compound & functional & Pt–C distance in the transition state, breaking bond [Å] & transition-state C–H distance for the bond being formed [Å] & magnitude of the imaginary vibrational wavenumber at the saddle point, slab kept rigid [cm-1] & q_Bader(ads) at the TS [e] & E_ZPE(TS) − E_ZPE(IS) [eV] \\
\hline
reaction Pt(MeCp)(CH3)3* + H* → Pt(MeCp)(CH3)2* + CH4* on Si-terminated PtSi(011) (axes b < a < c) & rev-vdW-DF2 & 2.46 & 1.51 & 811 & -0.56 & -0.09 \\